{"formula": "diamond cubic Si", "case": "complex of substitutional C and substitutional Au (C_Si–Au_Si), charge 0, spin 1/2, about Cs symmetry, nucleus: Si with 4 Si at 2.35 to 2.37 Å, 3.88 Å from the atom with the most spin, mean of 2 alike", "xc": "DD-PBE0 on HSE06 geometries", "net spin on the atom (in its Voronoi cell) [electrons]": 0.034}
{"formula": "beta-Si3N4", "sg": "P6_3/m, hexagonal", "case": "complex of a N vacancy and Ti replacing Si (V_N–Ti_Si), charge 0, spin 1/2, on the N site with 3 Si at a mean 1.73 Å, about Cs symmetry, nucleus: Si with 4 N at 1.71 to 1.74 Å, 3.17 Å from the atom with the most spin, mean of 2 alike", "xc": "HSE06", "net spin on the atom (in its Voronoi cell) [electrons]": 0.001, "net s spin on the atom (in its PAW sphere) [electrons]": 0.001}
{"formula": "monoclinic HfO2", "sg": "P2_1/c, monoclinic", "case": "Cr replacing Hf (Cr_Hf), charge +1, spin 1/2, about C1 symmetry, nucleus: Hf with 7 O at 2.05 to 2.28 Å, 3.32 Å from the atom with the most spin", "xc": "DD-PBE0 on HSE06 geometries", "net spin on the atom (in its Voronoi cell) [electrons]": 0.003}
{"formula": "4H-SiC", "sg": "P6_3mc, hexagonal", "case": "complex of O at an interstitial site and a Si vacancy (O_i–V_Si), 4H polytype, charge -1, spin 1/2, on the hexagonal site of Si, about Cs symmetry, nucleus: C with 4 Si at 1.87 to 1.89 Å, 2.87 Å from the atom with the most spin, mean of 2 alike", "xc": "r2SCAN on HSE06 geometries", "net spin on the atom (in its Voronoi cell) [electrons]": 0.033}
{"formula": "zincblende InP", "sg": "F-43m, cubic", "case": "P vacancy (V_P), charge 0, spin 1/2, about D2d symmetry, nucleus: P with 4 In at 2.56 to 2.65 Å, 2.65 Å from the atom with the most spin, mean of 4 alike", "xc": "DD-PBE0 on HSE06 geometries", "remark": "this charge is never the stable one; a mean over unlike nuclei or directions", "net spin on the atom (in its Voronoi cell) [electrons]": -0.003}
{"formula": "alpha-quartz SiO2", "case": "complex of an O vacancy and Ge replacing Si (V_O–Ge_Si), charge +1, spin 1/2, about C1 symmetry, nucleus: Si with 4 O at 1.61 to 1.62 Å, 3.11 Å from the atom with the most spin", "xc": "PBEsol on HSE06 geometries", "remark": "this charge is never the stable one", "net spin on the atom (in its Voronoi cell) [electrons]": 0.010}